According to HISS, a V_As–2H complex near the Al₂O₃/As-terminated In₀.₅Ga₀.₅As(001) interface (in the In₀.₅Ga₀.₅As, 1.1 Å away from interface 1 with Al₂O₃, top (001) face, arsenic termination) (remark: one site in one model; a metastable level in HSE06; the passivant doesn't stay bonded at the defect; its depth differs with its charge; the same calculation in HSE06 missed its lab check) has an energy of the +5/+4 transition level relative to the valence-band edge of In₀.₅Ga₀.₅As of 0.29 eV and an energy of the +3/+2 transition level relative to the valence-band edge of In₀.₅Ga₀.₅As of 0.54 eV.